With harmonic transition-state theory on optB88-vdW//rev-vdW-DF2, we obtain for N<sub>2</sub>O(ads) → N<sub>2</sub>(ads) + O(ads) on Mo(110) at an O precoverage of 10.7 nm⁻² (1.12 nm² surface supercell) (remark: the same calculation in rev-vdW-DF2 missed its lab check on clean surfaces' barriers; the layer has a lower arrangement that the search missed; the layer rearranges into a higher form than its reference, and a lower one may exist) a 300 °C reverse rate constant per site at unit coverages, log10(k/s⁻¹) of -16.9 and a log10 γ (reaction probability per gas-phase collision with the surface, no blocking by the layer, 300 °C) of 0.0.